{"compound": "NbTaLi2S6", "space_group": "R3, no. 146", "system": "(0001) plane strained biaxially by +2%", "method": "DFT (PBE)", "min. optical phonon freq. at Γ (imag. as negative) [1/cm]": 64.34}
{"compound": "Fe4GaAlB4", "space_group": "Cmmm", "method": "MACE-MPA-0 (machine-learned potential)", "min. optical phonon freq. at Γ (imag. as negative) [1/cm]": 142.0}